Within G0W0 with spin-orbit coupling, sodium iodate (NaIO₃) (R3c, no. 161) is found to have a theoretical band gap of 4.92 eV.
Within HSE06, bismuth(III) oxide (Bi₂O₃) (Pbcn, no. 60) is found to have a theoretical band gap of 2.99 eV. As measured, Bi2O3 (phase not stated) has a band gap of 2.8 eV (n-type).